Relaxed structures from a DFT study of an As vacancy near the interface of Al2O3 on In0.5Ga0.5As(110)

They can include metastable forms and reference structures, such as a clean host or a free molecule. Learned potentials proposed many of the starting structures, and made any amorphous part.

A periodic cell (Al120As107Ga60H8In48O180, net moment 1 μB), relaxed in HSE06:
523
Lattice="11.849 12.4576 0 -11.849 12.4576 0 0.4713 -0.3127 30.4117" pbc="T T T"
As 1.644 4.106 0.167
As 1.631 8.202 0.212
As 7.37 8.249 0.184
As -4.485 8.266 0.191
As 1.65 16.564 0.17
As 1.637 20.66 0.192
As -10.228 12.4 0.324
As 1.649 12.409 0.307
As -4.024 16.596 0.44
As 7.814 16.598 0.411
Ga 3.098 6.16 0.508
Ga 3.104 18.618 0.496
Ga -2.757 14.371 0.644
Ga 9.079 14.365 0.631
Ga -2.948 6.456 0.667
Ga -2.901 10.038 0.732
Ga 8.952 10.025 0.709
Ga -2.933 18.906 0.663
Ga 2.75 10.266 0.833
As -4.089 12.286 0.84
As 7.754 12.275 0.822
Ga -9.124 10.269 0.855
Ga -9.108 14.518 0.885
Ga 2.753 14.526 0.893
H -3.271 12.304 2.117
H 8.577 12.288 2.096
In 0.222 4.103 2.374
In 0.233 16.562 2.38
In 0.28 20.647 2.437
In -5.78 8.188 2.478
In 0.277 8.195 2.454
In 6.076 8.178 2.476
In -11.684 12.329 2.506
In 0.181 12.335 2.492
In -5.728 16.59 2.504
In 6.127 16.593 2.492
As -1.362 2.004 2.633
As 4.448 6.136 2.599
As -1.407 6.175 2.566
As -7.434 10.229 2.631
As -1.39 10.223 2.65
As 4.423 10.223 2.629
As -7.388 14.543 2.631
As -1.349 14.464 2.64
As 4.473 14.541 2.636
As -1.401 18.63 2.571
As 4.453 18.594 2.587
As -1.398 22.668 2.64
In -5.999 12.369 2.701
In 5.857 12.363 2.704
As 1.689 4.073 4.593
Ga -2.811 6.141 4.64
As -4.214 8.198 4.597
As 1.739 8.175 4.635
As 7.63 8.188 4.607
As -10.13 12.353 4.634
As 1.729 12.354 4.63
As -4.189 16.513 4.629
As 1.698 16.528 4.598
As 7.666 16.515 4.62
Ga -2.81 18.59 4.65
As 1.742 20.628 4.617
Ga 3.127 6.107 4.676
Ga -8.781 10.261 4.71
Ga -2.849 10.271 4.664
Ga 3.074 10.26 4.711
Ga 8.997 10.258 4.661
As 7.606 12.349 4.682
As -4.248 12.356 4.677
Ga -2.841 14.429 4.661
Ga 9.007 14.427 4.662
Ga -8.786 14.463 4.702
Ga 3.073 14.462 4.707
Ga 3.135 18.561 4.665
As -1.488 1.957 6.75
In 0.109 4.034 6.684
As -1.478 6.114 6.727
In -5.795 8.175 6.694
In 0.111 8.191 6.683
In 6.05 8.173 6.71
As -7.382 10.261 6.742
As -1.478 10.277 6.719
In 0.125 12.352 6.703
As -1.485 14.415 6.743
In -5.791 16.493 6.72
In 0.123 16.486 6.695
In 6.075 16.483 6.717
As 4.473 18.548 6.735
As -1.48 18.559 6.743
In 0.108 20.633 6.659
As -1.48 22.719 6.717
In 0.112 24.8 6.701
As 4.453 6.1 6.755
As 4.466 10.262 6.752
In 6.047 12.348 6.792
In -5.811 12.354 6.78
As -7.41 14.43 6.767
As 4.452 14.424 6.771
As 1.716 20.608 8.724
As 1.671 4.023 8.799
Ga -2.847 6.093 8.804
Ga 3.05 6.099 8.799
As -4.207 8.172 8.78
As 1.691 8.185 8.774
As 7.632 8.169 8.803
Ga -8.777 10.235 8.786
Ga 8.998 10.247 8.788
Ga -2.855 10.261 8.78
Ga 3.073 10.257 8.799
As -10.148 12.319 8.781
As 1.697 12.33 8.802
Ga -8.804 14.411 8.829
Ga -2.851 14.406 8.831
As -4.224 16.475 8.822
As 1.693 16.459 8.809
As 7.633 16.474 8.83
Ga -2.848 18.55 8.831
Ga 3.075 18.529 8.775
As -4.225 12.338 8.852
As 7.645 12.329 8.861
Ga 3.088 14.391 8.854
Ga 9.01 14.404 8.854
In -5.813 8.141 10.849
In 0.086 8.179 10.848
As -7.382 10.228 10.826
As -1.518 10.259 10.849
As 4.43 18.54 10.842
In 0.143 20.606 10.8
As -1.47 22.668 10.831
In 0.091 3.987 10.898
As -1.49 6.078 10.886
As 4.431 6.086 10.851
In 6.028 8.165 10.879
As 4.464 10.255 10.85
In -5.851 12.343 10.914
In 0.093 12.335 10.88
In 11.969 12.299 10.864
As 4.478 14.348 10.937
As -7.46 14.397 10.922
As -1.525 14.401 10.933
In -5.846 16.455 10.888
In 0.078 16.475 10.89
In 6.028 16.452 10.917
As -1.517 18.552 10.926
As -1.499 1.912 10.96
In 6.129 12.276 11.002
Ga -2.894 6.035 12.938
Ga 3.057 6.086 12.898
As 1.711 8.174 12.894
Ga -8.735 10.207 12.878
Ga 3.107 10.245 12.904
Ga -2.981 10.264 12.853
As -10.116 12.263 12.934
As 1.72 12.316 12.941
As 1.706 16.492 12.948
Ga 3.034 18.582 12.881
As 1.638 20.668 12.932
As 1.705 4 12.975
As -4.258 8.118 12.952
As 7.555 8.09 13.015
Ga 9.207 9.976 13.02
As -4.342 12.338 13.044
Ga -8.802 14.371 13.032
Ga -2.934 14.38 13.01
Ga 3.076 14.408 12.991
As -4.348 16.427 13.036
As 7.592 16.414 13.036
Ga -2.954 18.473 12.996
As 7.755 12.149 13.103
Ga 8.983 14.312 13.08
In -0.421 21.202 14.614
As -1.583 10.245 14.826
In -0.119 24.291 14.766
In 0.002 8.197 14.868
In -0.034 12.34 14.878
In 0.12 3.958 15.048
As -1.484 6.031 14.972
As 4.277 6.061 15.04
As -7.319 10.256 14.963
As 4.464 10.279 14.972
As -1.451 14.502 15.011
In 0.096 16.603 15.008
As 4.321 18.569 14.984
As -1.509 18.708 14.984
As -1.297 1.749 15.059
In -5.841 8.112 15.051
In 5.906 8.113 15.074
As 4.433 14.415 15.102
In 5.979 16.499 15.14
In 6.134 12.352 15.188
As -7.506 14.354 15.204
In -5.935 16.455 15.171
In -5.686 12.366 15.356
Ga -9.038 9.888 16.649
Ga 2.433 18.849 16.595
Ga 2.543 6.431 16.786
Ga 2.811 10.135 16.779
As 0.952 20.814 16.833
Ga -2.891 10.259 16.904
As -10.176 12.124 16.877
As 1.605 12.336 16.914
Ga -2.892 5.954 17.001
Ga 2.778 14.492 16.951
As 7.928 16.185 16.969
As -4.03 16.274 17.026
Ga -2.884 18.451 17.027
As 1.133 8.352 17.129
Ga -9.139 14.471 17.086
As -4.251 8.046 17.167
As 7.433 7.955 17.242
Ga 9.589 13.941 17.326
As 1.402 16.677 17.281
As 1.329 4.159 17.383
As -4.045 12.403 17.424
As 7.606 12.485 17.381
Ga -2.27 14.208 17.357
Ga 8.461 10.232 17.494
H -8.39 9.422 18.133
H 3.657 10.018 18.125
O 3.396 19.165 18.217
O -1.55 22.385 18.168
Al -0.276 23.628 18.217
O -1.477 10.061 18.273
H 7.201 16.292 18.301
H -4.85 16.479 18.294
O 3.493 6.691 18.384
O -1.132 15.365 18.479
O 10.704 12.651 18.567
O 3.381 14.017 18.82
O -1.942 5.426 18.893
O -8.444 13.9 18.872
O -1.979 18.071 18.885
O -1.335 2.605 18.963
O -1.36 13.021 18.973
O 4.947 16.615 19.039
Al -0.662 4.223 19.085
Al -0.592 16.977 19.123
Al -0.836 11.424 19.186
Al -9.605 12.502 19.26
Al 2.106 12.726 19.255
O -7.219 16.727 19.262
Al 3.773 17.864 19.319
Al 3.853 20.484 19.319
Al 3.885 7.963 19.532
O -6.582 9.122 19.539
O 8.035 9.993 19.496
Al -4.762 8.506 19.593
O 5.222 9.13 19.603
O 0.824 23.514 19.598
Al 3.281 5.44 19.686
Al 7.042 8.503 19.679
Al -2.047 9.176 19.72
O -3.755 9.933 19.686
Al -0.591 1.263 19.832
O -3.007 7.721 19.811
O 0.815 11.328 19.759
Al -2.008 21.693 19.763
Al 4.004 15.249 19.915
Al -0.694 14.361 19.952
Al -7.934 15.208 19.985
O -3.068 20.283 19.988
O 6.296 11.622 20.091
O -5.564 11.665 20.053
O -8.592 11.229 20.192
O 3.255 11.476 20.239
O 1.106 13.942 20.23
O 2.774 16.654 20.174
O 1.165 1.161 20.254
O 2.491 3.86 20.314
Al -2.86 6.096 20.253
O 2.405 8.655 20.312
O 5.947 14.839 20.331
O -5.959 14.872 20.26
Al -5.799 16.629 20.306
Al 6.221 16.567 20.28
Al -2.947 18.604 20.278
O 4.586 19.117 20.3
O 2.295 20.814 20.294
O 1.584 6.091 20.381
Al -6.913 10.645 20.363
Al 4.87 10.705 20.371
O 0.645 18.197 20.361
O -4.521 5.469 20.477
O -4.629 17.979 20.491
Al 1.9 22.529 20.504
O 4.381 6.642 20.61
Al 1.951 10.321 20.566
O -0.505 21.067 20.646
O -0.487 8.621 20.661
O -1.736 10.821 20.74
Al -3.764 11.289 20.733
Al 6.37 13.221 20.708
Al -5.527 13.269 20.694
Al 8.146 11.217 20.772
O -0.919 16.125 20.752
O -0.375 4.279 20.888
Al 1.002 7.625 20.933
O 9.917 10.674 20.893
Al 0.796 19.882 20.866
O 8.114 13.047 21.017
O -3.793 13.086 21.055
O -5.092 8.008 21.36
O 6.65 8.023 21.431
Al 1.632 17.13 21.434
Al 1.408 4.622 21.506
Al -5.948 6.42 21.487
Al 5.827 6.403 21.611
O 10.733 13.618 21.568
O 3.56 14.665 21.589
O -1.184 13.698 21.651
O -8.257 14.573 21.679
Al 1.89 1.826 21.75
Al 1.871 14.311 21.765
O 5.38 17.054 21.788
O -2.083 6.056 21.905
O -6.49 17.021 21.907
O -2.073 18.45 21.872
Al -0.643 10.024 21.958
Al -0.67 22.469 21.957
O -6.816 10.244 22.112
O 4.939 10.3 22.144
O -6.502 12.95 22.081
O 5.335 12.981 22.066
Al 9.087 13.926 22.143
O 1.21 22.49 22.125
O 1.214 10.035 22.154
Al -2.835 13.93 22.213
Al -1.661 16.728 22.24
Al -1.523 4.381 22.251
O 7.676 10.543 22.392
O -4.065 10.563 22.373
Al -5.336 9.3 22.531
O 1.16 15.723 22.492
O 8.906 15.681 22.505
O 1.098 3.11 22.593
Al 6.386 9.321 22.584
O -3.098 15.653 22.613
O 2.6 17.975 22.64
O 0.576 7.129 22.682
O 0.557 19.565 22.672
O 2.491 5.337 22.819
O -10.372 12.972 22.945
O 1.416 13.017 22.907
Al 4.838 14.534 22.907
Al -0.304 0.465 23.02
Al -1.202 7.242 23.001
Al -0.376 12.942 23.024
Al -7.002 14.483 23.008
Al -1.225 19.662 22.992
O 5.15 19.131 23.057
O 5.146 6.609 23.213
O -1.409 8.962 23.164
Al -7.037 11.676 23.228
Al 4.291 17.563 23.231
O -1.383 21.388 23.195
Al 4.232 5.046 23.325
O -0.79 11.308 23.289
O 11.068 11.307 23.289
Al 4.783 11.744 23.255
O 8.944 12.977 23.633
O -0.648 4.498 23.741
Al 1.971 9.722 23.721
O -2.899 12.955 23.691
O -0.705 16.898 23.695
Al 1.982 22.194 23.687
O 2.871 8.224 23.835
O 6.517 14.588 23.801
O 2.884 20.696 23.79
Al 1.946 6.635 23.931
Al -3.87 11.447 23.938
Al 7.97 11.459 23.916
O -5.379 14.482 23.916
Al 1.957 19.137 23.869
Al 7.724 15.879 24.014
O 4.29 15.955 23.969
O -5.675 8.749 24.145
O -8.603 10.936 24.113
O 3.16 11.015 24.122
O -7.717 13.223 24.147
O 4.078 13.306 24.067
Al -4.227 15.806 24.118
O -7.557 15.907 24.071
O 6.088 8.784 24.205
O -5.564 11.728 24.206
O 6.283 11.839 24.219
O -0.66 1.606 24.304
Al 0.504 3.025 24.318
O -0.661 14.074 24.333
Al 0.48 15.499 24.261
Al 4.531 20.16 24.338
Al 4.492 7.668 24.437
Al 2.356 13.027 24.438
Al -9.46 13.062 24.474
O -1.681 6.801 24.635
Al -1.117 10.104 24.589
O 7.058 17.325 24.561
O -1.722 19.206 24.61
Al -1.102 22.559 24.584
O -4.855 17.269 24.658
O 3.598 18.534 24.83
O 3.554 6.073 24.936
O 0.703 9.742 24.913
O -2.962 10.338 24.943
O 8.89 10.377 24.936
O 2.067 14.719 24.907
O 0.728 22.217 24.895
O 2.087 2.257 25.007
Al 6.183 13.367 25.158
Al -2.323 13.785 25.215
Al 9.543 13.796 25.172
Al -0.602 17.838 25.238
Al -0.583 5.404 25.285
Al -5.823 13.179 25.27
O 8.888 15.45 25.284
O 0.91 6.465 25.425
O -3.001 15.418 25.351
O 0.919 18.899 25.358
Al 3.703 15.27 25.483
Al -8.141 15.294 25.607
O 0.261 16.34 25.82
O 0.253 3.88 25.869
Al -5.284 8.54 25.867
Al 6.538 8.528 25.911
Al -8.505 11.049 25.947
O 7.811 13.054 25.906
Al 3.278 11.046 25.975
O -9.763 12.286 26.025
O 2.045 12.312 26.022
O -4.107 12.972 25.952
O -4.299 7.061 26.062
O -7.021 8.21 26.063
O -4.321 19.504 26.078
Al -2.571 19.513 26.143
Al -2.552 7.089 26.155
O 4.818 8.164 26.156
O 5.056 14.288 26.245
Al 6.898 17.809 26.212
O 4.888 11.317 26.303
O -6.911 11.497 26.31
O -6.829 14.285 26.348
Al -4.985 17.797 26.287
O -1.071 10.349 26.369
O -1.058 22.781 26.362
Al 3.797 18.095 26.554
Al 3.782 5.657 26.659
O 3.014 16.467 26.662
O -1.628 18.138 26.741
Al 0.679 22.433 26.75
O 3 4.029 26.764
O -1.644 5.694 26.76
O 2.5 9.726 26.84
Al 0.647 9.973 26.777
Al -2.857 10.138 26.771
Al 8.999 10.121 26.758
O 10.137 13.941 26.823
O 2.542 22.192 26.804
O 7.161 9.832 26.914
O -4.699 9.85 26.889
O -1.734 13.905 26.863
O 5.394 17.904 26.947
O 5.376 5.437 27.056
Al 9.026 15.546 27.104
Al 1.207 19.302 27.109
Al 1.194 6.863 27.173
Al -2.85 15.54 27.151
Al 1.347 16.154 27.2
Al 1.33 3.704 27.265
O -2.396 8.416 27.294
O -2.381 20.851 27.264
O 7.748 16.784 27.419
O 2.929 19.437 27.381
O 2.908 7 27.475
Al 3.746 8.606 27.536
O -4.107 16.79 27.488
Al 3.762 21.042 27.468
O 0.297 8.313 27.604
O 0.329 20.758 27.565
Al 5.756 10.726 27.679
Al -6.077 10.752 27.671
Al -3.918 12.827 27.714
Al 7.946 12.836 27.676
O 0.958 2.004 27.819
Al -10.071 12.811 27.787
Al 1.768 12.823 27.788
O 0.959 14.477 27.799
O 9.095 11.508 27.929
O 0.775 17.75 27.916
O 0.515 23.95 27.933
O 0.749 5.307 27.961
O -2.764 11.499 27.971
O 0.504 11.504 27.951
Al 4.981 13.688 28
Al -6.88 13.681 28.086
Al -0.753 1.889 28.222
O 6.301 12.361 28.199
O 3.408 13.054 28.196
Al -0.747 14.349 28.23
O 8.087 14.478 28.229
O -1.432 3.542 28.3
Al -0.986 5.244 28.345
O -5.55 12.351 28.288
O -8.454 13.04 28.272
O -3.782 14.471 28.267
O -1.429 15.998 28.301
Al -0.96 17.695 28.323
O -7.076 9.573 28.443
O 4.77 9.574 28.526
Al -1.19 8.286 28.631
Al -1.163 20.731 28.593
Al -1.118 11.515 28.779
Al 10.737 11.503 28.751
Al -4.881 15.79 28.85
Al 6.982 15.797 28.795
O 5.463 15.05 28.927
O -6.394 15.035 29.025
O -1.314 19.083 29.33
O -1.34 6.631 29.352
O -1.263 9.849 29.494
O -1.141 13.204 29.493
O 10.695 13.189 29.47
O -1.265 22.293 29.46
H 4.646 5.852 29.772
H 4.646 18.308 29.752
